Computed values

DFT (r2SCAN) predicts that an In atom (bonded to 5 O; 2.58 Å from the defect) at interstitial H (charge -1; as a hydroxyl; nearest metals Zn at 2.4 Å, In at 2.6 Å, In at 2.6 Å, In at 2.9 Å and Zn at 3.2 Å) in amorphous InGaZnO4 of low density (4.75 g/cm³) (remark: such values missed their lab check, which had only other elements; a learned potential made the glass; it may ionize in a larger cell; metals trap two of the electrons, and in HSE06 such forms are almost never as stable as charge +1) has a quadrupole coupling C_Q of ¹¹⁵In of -167 MHz and a field-gradient asymmetry η of 0.84.